Compound  Space group  Case  Theory  Remark  Result
CoAg  No. 187  ferromagnetic  PBEsol  -  atomic volume 13.8 Å3/atom
SnPbSiO6  No. 3  -  PBE  doubtful  orientationally averaged effective hole mass (harmonic average) 5.069 m_0